First-principles data

At the SevenNet-0 (machine-learned potential) level, Na8TiSiO8 [P1] shows a K0 of 51 GPa.

According to PBEsol, the (1 0 0) surface of rubidium trisulfide [#36] (3.7 Å thin film) has a mean NN distance of 2.489 angstrom, an extent of the slab's atomic coordinates along the surface normal of 3.341 angstrom and a minimum interatomic distance of 2.071 angstrom.

According to TPSS, a neutral S vacancy (site 2 of 3) in Mo2S3Se [Pmm2] (24-atom cell, from the pure elements) (remark: doubtful: it includes the strain energy of another functional's geometry) has an E_form of 2.9 eV.

According to LDA, a 2D slab of niobium diselenide [#194] (4L) has a N(E) within ~0.2 eV of EF of 0.861 states/eV per atom.